{"formula": "Sc16PtGa6Al9", "sg": "Fm-3m", "xc": "r²SCAN", "shear modulus [GPa]": 36, "E [GPa]": 95}
{"formula": "K2SrTe2", "sg": "P-3m1", "xc": "r²SCAN+rVV10", "shear modulus [GPa]": 10, "E [GPa]": 25}
{"formula": "LiInTe2", "sg": "R-3m", "xc": "r²SCAN+rVV10", "shear modulus [GPa]": 24, "E [GPa]": 59}
{"formula": "Co2Pd16Ge9", "sg": "Amm2", "xc": "r²SCAN", "shear modulus [GPa]": 41, "E [GPa]": 114}
{"formula": "hexagonal tungsten bronze-type AlF3", "xc": "r²SCAN", "shear modulus [GPa]": 67, "E [GPa]": 140}
{"formula": "CdZn2BAs4", "sg": "I-42m", "xc": "r²SCAN+rVV10", "shear modulus [GPa]": 10, "E [GPa]": 30}
{"formula": "cubic Laves phase TiCr2", "xc": "r²SCAN", "shear modulus [GPa]": 80, "E [GPa]": 212}
{"formula": "RbTlBiF6", "sg": "P2_1/c", "xc": "r²SCAN", "shear modulus [GPa]": 15, "E [GPa]": 39}